Co2Pt2SiGe (Pm, no. 6) by PET-OMat-S (machine-learned potential) -> shear modulus (Hill average) 48.33 GPa, Young's modulus (Hill average) 133.3 GPa, Poisson's ratio (Hill average) 0.380, longitudinal speed of sound in a polycrystal 4.425 km/s, transverse speed of sound in a polycrystal 1.950 km/s, elastic Debye temperature 276.9 K
beta-PbO2 by r2SCAN+D3(BJ) -> shear modulus (Hill average) 47.93 GPa, Young's modulus (Hill average) 129.5 GPa, elastic constant C11 150.9 GPa, elastic constant C12 126.9 GPa, elastic constant C13 129.4 GPa, elastic constant C33 283.8 GPa
Mg2TiGeO6 (R3, no. 146) by MACE-MPA-0 (machine-learned potential) -> shear modulus (Hill average) 82.32 GPa, Young's modulus (Hill average) 210.3 GPa, elastic constant C11 311.5 GPa, elastic constant C12 128.8 GPa, elastic constant C13 76.35 GPa, elastic constant C33 252.3 GPa
elpasolite Rb2NaYF6 by vdW-DF-cx -> shear modulus (Hill average) 22.27 GPa, Young's modulus (Hill average) 55.47 GPa, elastic constant C11 77.22 GPa, elastic constant C12 15.86 GPa, elastic constant C44 17.93 GPa